Calculated properties

At the PBE+D3(BJ) level, an isolated sheet of TiSe$_{2}$ (two monolayers stacked with a 180° twist, selenium above titanium) shows a density of states N(E) averaged over approximately E$_{F}$ ± 0.2 eV of 0.303 states/eV per atom and an interlayer binding energy of the bilayer of 0.487 J m⁻².
At the r2SCAN level, an isolated sheet of InSe (two monolayers in the same orientation, selenium above selenium) shows an ionization potential (IP) of 6.03 eV.